{"compound": "Ta3Ge2", "space_group": "No. 127", "system": "(100) slab, thickness t = 6.8 Å", "method": "hybrid DFT (HSE06)", "work function Φ [eV]": 4.48}
{"compound": "BeHg3TeS3", "space_group": "No. 38", "method": "r2SCAN50", "calculated band-gap energy [eV]": 3.22}
{"compound": "YbH2O2Cl", "space_group": "No. 11", "system": "(010) slab, thickness t = 3.5 Å", "method": "DFT (r2SCAN)", "work function Φ [eV]": 6.67}
{"compound": "SrCaAuN", "space_group": "No. 11", "system": "point defect Mg_Ca, site fraction 1/8", "method": "DFT (r2SCAN)", "substitution energy E_sub [eV]": 0.55}
{"compound": "La5Si3O", "space_group": "No. 69", "system": "point defect F_O, site fraction 1/4", "method": "DFT (r2SCAN)", "mean dopant–neighbour distance over the 4 closest atoms [Å]": 2.501, "volume change per atom [%]": -0.236}
{"compound": "Ti3Pt3Ge2Si", "space_group": "No. 44", "system": "point defect Pt_Ge^{×}, 36 atoms per supercell", "method": "TM", "remark": "doubtful: the moment doesn't fit the electron count, so bands are partly filled on this k-mesh", "total spin magnetic moment of the cell [Bohr magnetons]": 1.546, "maximum local spin moment [Bohr magnetons]": 0.225}
{"compound": "Mg5LaAg4", "space_group": "No. 123", "system": "point defect Ag_i^{×}, 40 atoms per supercell", "method": "r2SCAN+D3(BJ)-ATM", "density of electronic states g(E) within roughly 0.4 eV on either side of the Fermi level [states/eV per atom]": 0.371}
{"compound": "Ti4Nb2Mo", "system": "(001)-cut slab, approximately 12 Å in thickness, {11-20}-oriented in the parent hexagonal frame, tantalum in place of the outermost niobium", "method": "DFT (r2SCAN)", "work function Φ [eV]": 4.02}
{"compound": "ordered Hg0.5Zn0.5S0.5Te0.5", "space_group": "No. 115", "method": "DFT-PBEsol", "G_VRH [GPa]": 12.51, "VRH-averaged elastic modulus E [GPa]": 34.88, "C11 [GPa]": 85.13, "C12 [GPa]": 32.31, "C13 [GPa]": 46.70}
{"compound": "NaMgSO4F", "space_group": "C2/c", "system": "neutral Mg-on-Na antisite, 32-atom cell", "method": "DFT (r2SCAN)", "largest displacement of a host atom [Å]": 0.209}
{"compound": "ScV2Ga4", "space_group": "I4/mmm", "system": "(101) surface, 16.0 Å film", "method": "hybrid DFT (HSE06)", "remark": "doubtful: it includes the strain energy of another functional's geometry", "surface energy γ [J/m²]": 1.71}
{"compound": "CuMoO4-III", "space_group": "P-1", "system": "(100) surface, 13.9 Å film", "method": "TM", "remark": "not the ground state", "calculated band-gap energy [eV]": 0.17}
{"compound": "CaLaCuTe3", "space_group": "No. 11", "system": "(010) slab, thickness t = 4.3 Å", "method": "DFT (r2SCAN)", "calculated minimum direct energy gap [eV]": 1.917}
{"compound": "CaPtGeSi2", "space_group": "No. 107", "method": "hybrid DFT (HSE06)", "density of electronic states g(E) within roughly 0.4 eV on either side of the Fermi level [states/eV per atom]": 0.235}
{"compound": "inverse Heusler Fe2CoAl", "system": "(110) slab, thickness t = 4.0 Å", "method": "DFT-PBEsol", "work function Φ [eV]": 4.82}
{"compound": "Sr2NiO3Cl", "space_group": "No. 129", "system": "(100) slab, thickness t = 9.5 Å", "method": "r2SCAN+rVV10", "work function Φ [eV]": 4.56}
{"compound": "Zr3Ir", "space_group": "I-42m", "system": "(100) surface, 13.3 Å film", "method": "hybrid DFT (HSE06)", "density of electronic states g(E) within roughly 0.2 eV on either side of the Fermi level [states/eV per atom]": 0.894}
{"compound": "Li3SbO4", "space_group": "No. 13", "method": "DFT (LDA)", "remark": "doubtful", "hole effective mass m_h* harmonically averaged over directions [m_e]": 1.767}
{"compound": "Hf3S5Te", "space_group": "No. 157", "system": "point defect S_Te^{×}, 54 atoms per supercell", "method": "r2SCAN+D3(BJ)", "calculated maximum bandgap in the neighbourhood of the Fermi energy [eV]": 1.108, "calculated energy separation between the highest filled and lowest empty states [eV]": 1.108}
{"compound": "MgHfPtZn", "space_group": "F-43m", "system": "neutral N interstitial, 32-atom cell", "method": "DFT-PBEsol", "density of electronic states g(E) within roughly 0.4 eV on either side of the Fermi level [states/eV per atom]": 0.354}
{"compound": "BaGa2Al4", "system": "(110)-cut slab, slab thickness of about 9 Å, indexed in the ordered cell, Ga atoms nearest the surface replaced with Si", "method": "optB88-vdW", "remark": "doubtful", "density of electronic states g(E) within roughly 0.2 eV on either side of the Fermi level [states/eV per atom]": 0.263}
{"compound": "La2Ag3GaAl4", "space_group": "No. 115", "system": "point defect Va_Al^{×} (site 3 of 3), 30-atom cell, μ_i = μ_i(pure element)", "method": "PET-OMat-S (machine-learned potential)", "formation energy E_f [eV]": 1.33}
{"compound": "Ba3MgTaNbO9", "space_group": "No. 156", "system": "point defect Nb_i^{×}, 30 atoms per supercell", "method": "r2SCAN+D3(BJ)", "total spin magnetic moment of the cell [Bohr magnetons]": 3, "maximum local spin moment [Bohr magnetons]": 1.271}
{"compound": "Ca2RuSi2", "space_group": "No. 12", "system": "(010) slab, thickness t = 6.4 Å", "method": "DFT-PBEsol", "work function Φ [eV]": 3.64}